Calculations on Al3 N4 Sc1 [Amm2] (under 8 GPa pressure) with DD-PBE0 yield a calculated min. direct gap of 4.683 eV.
Calculations on Ge1 Mn2 Rh1 [P4/mmm] with r2SCAN+rVV10 yield a formation energy from the elements of -0.4 eV atom⁻¹.